Simulation summary

* H (P63/mmc): r²SCAN+rVV10 EFG Vzz (H) 3.29 ×10²¹ V/m², asymmetry parameter of the electric field gradient at H 0.00, magnitude of CQ(H) 0.227 MHz, position of the highest-frequency peak in the hydrogen NQR spectrum 0.170 MHz